Computed values

In$_{2}$Ga$_{5}$AlAs$_{8}$ (P3m1, trigonal), cell parameters taken from In$_{2}$Ga$_{5}$AlP$_{8}$ / DFT (LDA) / calculated band gap: 0.26 eV
Zr$_{3}$CuAu$_{5}$Al$_{3}$ (Imm2, orthorhombic) / DFT-PBEsol / ΔE$_{f}$: -0.55 eV/atom
MgAg$_{2}$SnS$_{4}$ (P$\bar{4}$2m, tetragonal) / DFT-PBEsol / mean atomic volume: 23.1 Å3/atom
TaTi$_{4}$C$_{5}$ (I4/m, tetragonal) / PET-OMAD-S (machine-learned potential) / mean atomic volume: 10.1 Å3/atom
AgCuCdSiSe4 (I-4), on the lattice of AgCuCdGeSe4 / DFT-PBEsol / calculated minimum direct energy gap: 0.155 eV
TaSi$_{2}$ (Cmcm, orthorhombic) / DFT (r2SCAN) (remark: without LO-TO splitting) / ω$_{max}$(Γ): 448 cm^-1
Mg$_{2}$AuIn (P4/mmm, tetragonal) / PET-OMAD-S (machine-learned potential) / ΔE$_{f}$: -0.33 eV/atom
cubic AlSb / PBEsol+D3(BJ) / calculated band gap: 1.16 eV; vs measured: band gap 1.65 eV (indirect)
In$_{2}$GeTe (I$\bar{4}$2d, tetragonal), +1.6% equibiaxial strain in (001) / mBJ / calculated minimum direct energy gap: 0.360 eV
In4AlN5 (R3m), -4.5% uniaxial strain along [1-100], other dimensions held / DFT-PBEsol (remark: without LO-TO splitting) / ω$_{max}$(Γ): 774 cm^-1
HfZrS2Te2 (Cm), -1% biaxial strain in the (100) plane / HSE06+D3(BJ) / mean atomic volume: 24.8 Å3/atom
Cs$_{2}$Pb$_{2}$I$_{3}$Cl$_{2}$Br (Amm2, orthorhombic) / BEEF-vdW (remark: doubtful: the cell and its end members may not have kept one structure) / formation energy referenced to the Amm2 phases of Cs$_{2}$Pb$_{2}$Cl$_{5}$Br and Cs$_{2}$Pb$_{2}$I$_{5}$Br: 7.289 meV atom⁻¹
MgAg$_{2}$Cu (I4/mmm, tetragonal), +1.2% equibiaxial strain in (110) / vdW-DF3-opt1 / calculated band gap: 0.00 eV
Cu$_{2}$Al$_{2}$Se$_{3}$S (C2, monoclinic) / DFT-PBEsol / mean atomic volume: 20.4 Å3/atom
Ta$_{3}$Ir$_{5}$ (Amm2, orthorhombic), under 12 GPa / r2SCAN+SOC / mean atomic volume: 14.8 Å3/atom
TiNbCAs (P-6m2) / r2SCAN-L / DOS within ~0.2 eV of E$_{F}$: 0.286 states/eV per atom
Pb$_{2}$SnSTe$_{2}$ (P3m1, trigonal) / DFT (LDA) / calculated band gap: 0.15 eV
Hg4ZnS5 (I-4m2), +0.5% uniaxial strain along [100] / Hartree-Fock / calculated band gap: 6.71 eV
TiRh$_{5}$ (Cmmm, orthorhombic), +1% [001] uniaxial strain / DFT (LDA) / mean atomic volume: 13.5 Å3/atom
PtGe$_{2}$ (Fm$\bar{3}$m, cubic), cell parameters taken from PtSn$_{2}$ / hybrid DFT (HSE06) / DOS within ~0.2 eV of E$_{F}$: 0.420 states/eV per atom / mean magnitude of the group velocity on the Fermi surface: 8.670 10⁵ m/s
PdZn$_{3}$N (Pm$\bar{3}$m, cubic) / DFT (r2SCAN) / mean atomic volume: 13.2 Å3/atom
MgZn$_{3}$S$_{3}$Se (Amm2, orthorhombic) / DFT-PBEsol (remark: without LO-TO splitting) / ω$_{max}$(Γ): 354 cm^-1
CaNiSe$_{2}$ (Cmcm, orthorhombic) / DFT-PBEsol / ΔE$_{f}$: -0.97 eV/atom
Ta$_{4}$W$_{2}$Mo$_{3}$ (P$\bar{3}$m1, trigonal) / MS0 / ΔE$_{f}$: -0.15 eV/atom